Simulation summary

We ran HSE06 on Zn substituting for Cu in Hf4CuGaC2 (space group P-6m2) (1 in 4) and found that its electronic density of states near the Fermi level (within about 0.4 eV) is 0.380 states/eV per atom. When Ir₇Co (space group Fm3̄m, cubic) is calculated with mTASK, the electronic density of states near the Fermi level (within about 0.4 eV) is 0.742 states/eV per atom, the degree of spin polarisation around EF is -10.65 % and the largest atomic spin magnetic moment is 2.427 μB. When SrPtCuAl₅ (space group Imm2, orthorhombic) is calculated with HSE06, the electronic density of states near the Fermi level (within about 0.4 eV) is 0.236 states/eV per atom. We ran HSE06 on neutral interstitial Ca in Ba₂CaAu (space group P4/mmm, tetragonal) (32-atom supercell) and found that its electronic density of states near the Fermi level (within about 0.4 eV) is 0.845 states/eV per atom. We ran WC on TaNb₂N₃ (space group P2₁/m, monoclinic) and found that its electronic density of states near the Fermi level (within about 0.4 eV) is 0.208 states/eV per atom. We ran HSE06 on P substituting for S (next to 6 Hf) in HfZrCS (space group P-6m2) (1 in 8) and found that its electronic density of states near the Fermi level (within about 0.4 eV) is 0.157 states/eV per atom. We ran WC on Mo substituting for Ti in Ti2GaC MAX phase (space group P63/mmc) (1 in 16) and found that its electronic density of states near the Fermi level (within about 0.4 eV) is 0.384 states/eV per atom. When a neutral Ni antisite on the P site (10-fold site) in Ni₁₂P₅ (space group P1̄, triclinic) (34-atom supercell) is calculated with r²SCAN+rVV10, the electronic density of states near the Fermi level (within about 0.4 eV) is 0.624 states/eV per atom. When La substituting for Y in Ca2YAu3 (space group C2/m) (1 in 4) is calculated with r2SCAN, the electronic density of states near the Fermi level (within about 0.4 eV) is 0.580 states/eV per atom. We ran PBEsol on YZr₃Al₈ (space group P3m1, trigonal) and found that its electronic density of states near the Fermi level (within about 0.4 eV) is 0.423 states/eV per atom, its shear modulus (VRH average) is 86.38 GPa, its Young's modulus (Voigt–Reuss–Hill average) is 205.0 GPa, its c11 is 234.3 GPa, its c12 is 47.67 GPa and its c13 is 54.33 GPa. When a neutral Ge-site vacancy (site 2 of 12) in Ge₆C (space group R3m, rhombohedral) (42-atom supercell) is calculated with r2SCAN, the electronic density of states near the Fermi level (within about 0.4 eV) is 0.175 states/eV per atom. We ran HSE06 on neutral interstitial Si in Zr₅Si₂As (space group Fmmm, orthorhombic) (32-atom supercell) and found that its electronic density of states near the Fermi level (within about 0.4 eV) is 0.525 states/eV per atom. We ran HSE06 on C at the N position (site 1 of 2) in ordered Ga₂.₅Al₀.₅NAs₂ (space group Cm, monoclinic) (site fraction 1/6) and found that its electronic density of states near the Fermi level (within about 0.4 eV) is 0.089 states/eV per atom. We ran r2SCAN on Cu at the Zn position in MgAgZn₂Se₄ (space group I4̄2m, tetragonal) (site fraction 1/8) and found that its electronic density of states near the Fermi level (within about 0.4 eV) is 0.538 states/eV per atom. When TaReSi (space group P31m, trigonal) is calculated with vdW-DF3-opt2, the electronic density of states near the Fermi level (within about 0.4 eV) is 0.553 states/eV per atom. When Ge substituting for Al (next to 8 Al and 4 Cu) in CuAl4 (space group I4/mmm) (12.5% Ge) is calculated with PBEsol, the electronic density of states near the Fermi level (within about 0.4 eV) is 0.347 states/eV per atom. When Si6C (space group R3m) is calculated with HISS, the electronic density of states near the Fermi level (within about 0.4 eV) is 0.014 states/eV per atom. We ran HSE06 on a neutral La-site vacancy in La₂Zn₅Al₃ (space group P4̄m2, tetragonal) (40-atom supercell) and found that its electronic density of states near the Fermi level (within about 0.4 eV) is 0.368 states/eV per atom. When a neutral Ir-site vacancy (next to 8 Ir and 4 Ni) in Ir₃Ni₄ (space group I4/mmm, tetragonal) (35-atom supercell) is calculated with PBEsol (remark: doubtful: the average over energy may be far from the value at the Fermi level itself, and can even change the other way), the electronic density of states near the Fermi level (within about 0.4 eV) is 1.583 states/eV per atom. We ran rev-vdW-DF2 on AlB2-type ZrB₂ (space group P6/mmm, hexagonal) and found that its electronic density of states near the Fermi level (within about 0.4 eV) is 0.104 states/eV per atom. When a neutral Ba-site vacancy in Ba₂CaMg₃ (space group P4/mmm, tetragonal) (24-atom supercell) is calculated with HSE06, the electronic density of states near the Fermi level (within about 0.4 eV) is 0.835 states/eV per atom. When NbMo₃N₄ (space group P3m1, trigonal) is calculated with PBEsol, the electronic density of states near the Fermi level (within about 0.4 eV) is 0.361 states/eV per atom, the shear modulus (VRH average) is 229.6 GPa, the Young's modulus (Voigt–Reuss–Hill average) is 570.4 GPa, the c11 is 624.0 GPa, the c12 is 215.9 GPa and the c13 is 216.0 GPa. When TiBr₂I (space group Cmcm, orthorhombic) is calculated with r²SCAN+D3(BJ) (remark: doubtful: the cell's symmetry or starting geometry may have kept it from a lower structure), the electronic density of states near the Fermi level (within about 0.4 eV) is 0.657 states/eV per atom, the degree of spin polarisation around EF is 27.56 % and the largest atomic spin magnetic moment is 0.145 μB. When a neutral Ni antisite on the Pt site (4-fold site) in La₂Pt₃NiGa₄ (space group P4̄m2, tetragonal) (30-atom supercell) is calculated with HSE06, the electronic density of states near the Fermi level (within about 0.4 eV) is 0.552 states/eV per atom. When a neutral Ar interstitial in MgZr₃C₂ (space group P6₃/mmc, hexagonal) (36-atom supercell) is calculated with r²SCAN+D3(BJ)-ATM, the electronic density of states near the Fermi level (within about 0.4 eV) is 0.478 states/eV per atom. When Zr at the Sc position in LaScZn₄ (space group F4̄3m, cubic) (site fraction 1/4) is calculated with r2SCAN, the electronic density of states near the Fermi level (within about 0.4 eV) is 0.635 states/eV per atom. When SnPtGe (space group F-43m) is calculated with rSCAN, the electronic density of states near the Fermi level (within about 0.4 eV) is 0.373 states/eV per atom. When a neutral La vacancy in LaAl3Si (space group I4mm) (25-atom cell) is calculated with r2SCAN, the electronic density of states near the Fermi level (within about 0.4 eV) is 0.421 states/eV per atom. We ran r2SCAN on Sb substituting for Ge (next to 2 Ge and 2 Sn) in SnGe (space group P-4m2) (1 in 16) and found that its electronic density of states near the Fermi level (within about 0.4 eV) is 0.137 states/eV per atom. We ran HSE06 on Sc substituting for Nb in NbO (space group Pm-3m) (1 in 12) and found that its electronic density of states near the Fermi level (within about 0.4 eV) is 0.211 states/eV per atom. We ran HSE12s on La at the Ta position in alpha-Ta₂C (space group P3̄m1, trigonal) (site fraction 1/18) and found that its electronic density of states near the Fermi level (within about 0.4 eV) is 0.306 states/eV per atom. We ran HSE06 on Nb₂Mn₃Ge (space group R3̄m, rhombohedral) and found that its electronic density of states near the Fermi level (within about 0.4 eV) is 0.504 states/eV per atom, its degree of spin polarisation around EF is -13.14 % and its largest atomic spin magnetic moment is 2.996 μB.